A surface Ru atom (bonded to 9 Ru, and to O of the adsorbate; level with the adsorbate-free surface's top heavy atom; one of 5 alike) beside reacted MeSO3H (split into CH3O2S (on Ru) and OH (on Ru)) on bare Ru(0001) (coverage 0.99 per nm²) was studied in r²SCAN on r²SCAN+rVV10 geometries (remark: other products may be lower), where its ground-state QTAIM charge of Ru equals 0.13 e, its Bader charge of Ru with the core hole (hole charge included) equals -0.16 e and its spread of initial-state Ru 3d5/2 binding-energy shifts over like sites (maximum minus minimum) equals 0.08 eV.
The reaction Si-O + H2 → Si-H + H-O of one molecule with one Si-O bond in amorphous Si36O75H6 cell representing SiO2 with one OH per six silicon atoms (at one 1.63 Å bond picked for a low product, with the attacked Si bonded to 4 O, and the leaving O to 2 Si at an angle of 125° to the bond, before the molecule comes) was studied in r²SCAN+rVV10 (remark: the glass is a bond-switching model), where its atoms-in-molecules (AIM) charge on the Si undergoing attack equals 3.26 e and its net Bader charge on the departing O equals -1.64 e.
Within HSE, orthorhombic Ca2LiGe3 [Pnnm, No. 58] (geometry optimized at the r²SCAN level, axis convention c < a < b) is found to have a Sharvin conductance per unit area through the (111) plane of 0.269 ×10¹⁵ S/m².
gaseous CClBrI2 (name: bromochlorodiiodomethane) was studied in ωB97X-D3(BJ), where its d(C–Cl) equals 1.755 angstrom, its d(C–Br) equals 1.924 angstrom, its central atom–ligand distance d(C–I) equals 2.124 angstrom, its θ_Br-C-Cl equals 109 degrees, its θ_Br-C-I equals 109 degrees and its θ_Cl-C-I equals 110 degrees.
Within r²SCAN ΔSCF, an O atom (of a hydroxyl; neighbours Zn at 2.00 Å (which has 4 O), Zn at 2.07 Å (4 O), In at 2.22 Å (5 O); H at 0.983 Å; 0.98 Å from the defect) at an O vacancy holding two H (charge +2; as one H on metal and a hydroxyl; the missing O was bonded to 1 In and 3 Zn; nearest metals Zn at 1.9 Å, Zn at 2.2 Å, In at 2.3 Å, Zn at 2.8 Å and Zn at 3.1 Å) in amorphous oxide of In and Zn in the atomic ratio 1:5 (remark: a learned potential made the glass; without the cell's charged background, about 0.2 eV higher per unit of positive charge) is found to have a ΔEB(O 1s) with respect to the pristine-film O average of 2.10 eV.
an isolated pair of neutral Ar and Fe atoms (lowest electronic state found, positive if the Fe end is positive) was studied in scalar-relativistic r²SCAN, where its dipole moment with the atoms 0.2 Å apart equals -4.22 D, its dipole moment with the atoms 0.25 Å apart equals -4.65 D, its dipole moment with the atoms 0.3 Å apart equals -5.55 D, its dipole moment with the atoms 0.35 Å apart equals -3.41 D, its dipole moment with the atoms 0.4 Å apart equals -2.58 D and its dipole moment with the atoms 0.45 Å apart equals -2.28 D.
Within CCSD(T)//ωB97X-D3(BJ), gaseous MoOCl(NH2) (name: amidochlorooxomolybdenum) (remark: not checked against measurements) is found to have a vertical detachment energy (VDE) of the anion of 1.63 eV.
Within RPBE//rev-vdW-DF2, CH3CH(CH2)CH3 adsorbed on the Al/Sc-terminated (111) surface of Al3Sc precovered with Al at 13.8 nm⁻² (in-plane cell area 1.16 nm²) (remark: the same calculation in rev-vdW-DF2 missed its lab check on clean surfaces) is found to have a formation energy (reference species: CH4(g), H2(g)) of 3.34 eV and a change in adsorbate binding energy from the clean surface (positive = weakened, negative = strengthened) of -0.04 eV.
Interstitial C in hexagonal La2O3 [P-3m1] was studied in r²SCAN with HSE06 band edges (remark: a lower state may be missing; a further charge may be stable), where its q_max (stable charge states) equals 4 e and its lowest value of q among the stable charge states equals -2 e.
Within r²SCAN+rVV10, a Cl atom (in AlClH2N; bonded to Al) of the adsorbed product of the step O-AlCl2* + NH3 → O-AlCl(NH2)* + HCl (earlier: AlCl3 monomer binds at O-H and loses Cl as HCl) on α-cristobalite SiO2(101) with 4.9 single silanols per nm² (coverage 0.61 per nm²) (remark: the product may have lower forms) is found to have a bonded Cl–Al distance of 2.14 angstrom and a perpendicular height above the outermost heavy atom of the adsorbate-free substrate of 2.1 angstrom.
Within GGA-PBEsol, orthorhombic CaLiGe2 [Pnma, No. 62] (r²SCAN meta-GGA geometry, axes labelled c, a, b from longest to shortest) is found to have a ρ₀λ product along a (constant mean free path approximation) of 35.1 ×10⁻¹⁶ Ω m², a ρ₀λ product along b (constant mean free path approximation) of 18.1 ×10⁻¹⁶ Ω m², a resistivity–mean free path product for transport along c, constant-λ approximation of 46.9 ×10⁻¹⁶ Ω m² and a product of bulk resistivity and electron mean free path ρ0λ (constant λ, conductivity averaged over directions) of 28.5 ×10⁻¹⁶ Ω m².
The reaction Hf(HCOO)* + 3 F* → Hf vacancy + HfF3(HCOO)(g) at a top Hf atom (originally bonded to 5 F and 1 O) on amorphous-phase HfO2, θ(F) = 6.7 nm⁻² (surface area of 1.19 nm² per cell) was studied in RPBE//r²SCAN+rVV10 (remark: not checked against measurements; one patch of a glass that a learned potential made; the surface is metastable, as it has a lower form), where its desorption energy of the volatile etch product equals 1.71 eV.
Within ωB97M-V//ωB97X-D3(BJ), the gas-phase electron–SOCl2 collision process yielding the SOCl⁺ fragment ion, a neutral Cl atom and 2 free electrons (remark: not checked against measurements) is found to have a thermochemical onset at 0 K of 11.67 eV.
Within r²SCAN, monoclinic HfO2, space group P21/c, with Sn substituted on 12.5% of the cation sublattice (0 GPa, Hf28Sn4O64 quasirandom supercell, single configuration) is found to have a mean static relative permittivity at constant strain of 17.7, a lowest principal clamped static permittivity ε^S of 14.5, an intermediate principal static κ at fixed strain of 18.2 and a largest eigenvalue of the static dielectric tensor at fixed strain of 20.3.
Within HSE06-D3(BJ)//r²SCAN+rVV10, the etch step (*N)2(*NH)Si(NH2) + HF(g) → (*N)2(*NH)SiF + NH3(g) (HF replacing NH2, with a neighbouring group of the surface as the proton's relay) on a-Si3N4 with 4.3 NH2/nm² and 4.3 NH/nm² (Si site with initial Si-N bond lengths of 1.71, 1.71, 1.81 and 1.85 Å, cleavage of the 1.71 Å bond, 1.16 nm² surface cell) (remark: not checked against measurements; its edge-sharing tetrahedra may be unusually reactive; one patch of a glass that a learned potential made; one site of one small amorphous model; other bonds change too; the surface is metastable, as it has a lower form) is found to have an energy of reaction for infinitely separated reactants and products of -0.86 eV, a relative energy of the adsorbed product state (separated reactants = 0) of -1.22 eV and an energy required to desorb the volatile reaction product of 0.36 eV.
Ta at the coincidence interface of Mo(110) with Si-terminated 3C-SiC(111) (one solute atom per 0.84 nm², matched at 6:5 surface cells, rotated by 19.5°, SiC strained by 2.3% and 0.2%) was studied in r²SCAN (remark: not checked against measurements; an idealized interface, with no sites tried inside the SiC), where its min E_seg vs. substitutional solute in bulk Mo (E_seg < 0: segregation favored) equals -0.10 eV.